We ran DFT (PBEsol) on neutral V_Al (site 2 of 2) in Sr3Al2Hf3O12 (R3, #146) (40-atom cell, from the pure elements) and found that its defect formation energy is 11.30 eV. We ran DFT (PBEsol) on neutral V_Mg (site 1 of 2) in Mg3Pb4S7 (R-3m, #166) (42-atom cell, from the pure elements) and found that its defect formation energy is 3.83 eV. When neutral Au_Nb (site 2 of 7) in Nb13Au3 (Amm2, #38) (32-atom cell, Nb-rich) is calculated with hybrid DFT (HSE06) (remark: doubtful: it includes the strain energy of another functional's geometry), the defect formation energy is 0.33 eV. We ran N12 on neutral V_Se (site 1 of 3) in Pb5SnSe3Te3 (Cm, #8) (36-atom cell, from the pure elements) (remark: doubtful: it includes the strain energy of another functional's geometry) and found that its defect formation energy is 2.11 eV.